At the transition-state theory on rev-vdW-DF2//r2SCAN+rVV10 (no better than guessing on published processes) level, the initial uptake of (cyclopentadienyl)tris(dimethylamido)hafnium after the inhibitor hexanethiol (100 Pa; a full layer wherever it stays) on bare Cu(111) versus amorphous SiO2 with 4.1 OH per nm² (precursor at 10 Pa) (remark: this method missed its lab check on sticking probabilities; first steps on ideal surfaces, not a film's selectivity; one patch of a glass that a learned potential made; the limits are for a further step that takes 1 s or no time; the slab has a lower form; this approach missed its lab check on selectivity; uptake on Cu(111) is rough) shows a lower limit of log10 of the uptake rate on Cu(111) over that on SiO2 (150 °C) of -51.8, a lower limit of log10 of the uptake rate on Cu(111) over that on SiO2 (250 °C) of -43.7, a upper limit of log10 of the uptake rate on Cu(111) over that on SiO2 (150 °C) of -42.5 and a upper limit of log10 of the uptake rate on Cu(111) over that on SiO2 (250 °C) of -35.6.